When O8RuSnSr4 in P4/mmm, tetragonal is calculated with r²SCAN, the modulus of the Ru atomic spin moment with SO coupling is 1.15 Bohr magnetons and the total spin magnetization with SOC is 2.04 μB per formula unit.
We ran r²SCAN on N8Na4NpU3 in R-3m, rhombohedral and found that its modulus of the Np atomic spin moment with SO coupling is 2.39 Bohr magnetons and its total spin magnetization with SOC is 4.64 μB per formula unit.
We ran r2SCAN+U+rVV10 on Br9Cu2MnTl3 in P-3m1, trigonal and found that its modulus of the Mn atomic spin moment with SO coupling is 4.31 Bohr magnetons.
When FeO6SbZn2 in P21/m, monoclinic is calculated with r2SCAN+U, the modulus of the Fe atomic spin moment with SO coupling is 4.01 Bohr magnetons.
When Sc4CoPt2Zn in R-3m is calculated with r²SCAN, the modulus of the Co atomic spin moment with SO coupling is 1.61 Bohr magnetons.
We ran r2SCAN+U on F9NpRb5 in Cmc21, orthorhombic and found that its modulus of the Np atomic spin moment with SO coupling is 2.49 Bohr magnetons and its total spin magnetization with SOC is 2.87 μB per formula unit.
When Ra2S4U in Pbam, orthorhombic is calculated with r2SCAN+rVV10, the modulus of the U atomic spin moment with SO coupling is 1.79 Bohr magnetons and the total spin magnetization with SOC is 1.90 μB per formula unit.
We ran r²SCAN on Al3Ge2Hf3Mn in P-62m, hexagonal and found that its modulus of the Mn atomic spin moment with SO coupling is 0.93 Bohr magnetons.
We ran r2SCAN+U on Cl8NpSn2Tl in P-1, triclinic and found that its modulus of the Np atomic spin moment with SO coupling is 3.57 Bohr magnetons and its total spin magnetization with SOC is 3.88 μB per formula unit.
We ran r²SCAN on Nb2TaTi8 in C2/m, monoclinic and found that its modulus of the Ta atomic spin moment with SO coupling is 0.22 Bohr magnetons and its total spin magnetization with SOC is 2.42 μB per formula unit.
We ran r²SCAN on Bi4Cu3O14V2 in P-1, triclinic and found that its modulus of the Cu atomic spin moment with SO coupling is 0.63 Bohr magnetons.
We ran r2SCAN+rVV10 on CsMnS3U in Cmcm, orthorhombic and found that its modulus of the Mn atomic spin moment with SO coupling is 3.84 Bohr magnetons, its modulus of the U atomic spin moment with SO coupling is 2.08 Bohr magnetons and its total spin magnetization with SOC is 2.10 μB per formula unit.
We ran r2SCAN+U+rVV10 on Br8Co2KPb in R-3, rhombohedral and found that its modulus of the Co atomic spin moment with SO coupling is 2.57 Bohr magnetons.
When Fr3PuO4(OH)2·3H2O in C2/c, monoclinic is calculated with r2SCAN+U, the modulus of the Pu atomic spin moment with SO coupling is 0.92 Bohr magnetons and the total spin magnetization with SOC is 0.96 μB per formula unit.
We ran r²SCAN on FeIr2 in Cmcm and found that its modulus of the Fe atomic spin moment with SO coupling is 3.10 Bohr magnetons.
We ran r2SCAN+rVV10 on CsCu2PtCl8 in R-3 and found that its modulus of the Cu atomic spin moment with SO coupling is 0.34 Bohr magnetons and its total spin magnetization with SOC is 1.00 μB per formula unit.